We ran MS-PBEl on Pb2Cd3SnTe6 in P3m1 and found that its R(589 nm) is 61.67 %, its index of refraction at 589 nm is 4.971, its k (589 nm) is 4.028, its index of refraction at 193 nm is 1.412 and its k (193 nm) is 1.815.
When BaPt₄O₈ in R-3m, rhombohedral is calculated with SevenNet-l3i5 (machine-learned potential), the bulk elastic modulus is 63 GPa.
We ran LDA on Mn₄PdAl₅ in P4/mmm, tetragonal and found that its computed energy gap is 0.00 eV.
We ran r2SCAN on PdPt₂Sb₂ in R-3m, rhombohedral and found that its E_form is -0.43 eV/atom.
We ran LDA on C₈H₇BrO₂ in P-1, triclinic (at 6 GPa) and found that its electron effective mass is 3.72 m_e.
We ran HSE06 on Rh₃Ni₃Cu₂Al₈ in P4/mmm, tetragonal and found that its lowest optical-branch frequency at the BZ center (negative for an imaginary mode) is 95.91 1/cm.
We ran SG4 on SnSb₆Te₁₀ in R-3m, rhombohedral (remark: doubtful: the gap is so narrow that the bands may be crossed or inverted) and found that its computed direct band gap is 0.116 eV.
When Sc₆WO₁₂ in R-3, rhombohedral (+2% uniaxial strain along [1-100]) is calculated with revTPSS (remark: doubtful), the electron effective mass is 4.10 m_e.
When Y₂S₂Te in P-3m1, trigonal is calculated with HSE06, the computed energy gap is 2.42 eV.
We ran GW (G0W0 from r2SCAN) on SrAu₂GeO₄ in I222, orthorhombic and found that its computed energy gap is 1.46 eV.
We ran PBEsol on ZrMnPt₂ in Pmmm, orthorhombic (+1% biaxial strain in the (001) plane) (remark: not the ground state) and found that its near-Fermi-level density of states (DOS, window half-width ≈ 0.4 eV) is 0.853 states/eV per atom, its maximum atom-resolved spin moment is 2.790 μ_B, its E_strain is 2.336 meV per atom and its mean in-plane stress σ∥ (positive = tensile) is 2.339 GPa.
When Ba₃SrNb₂O₉ in P6₃/mmc, hexagonal (+2% biaxial strain in the (0001) plane) is calculated with r2SCAN, the computed direct band gap is 3.798 eV.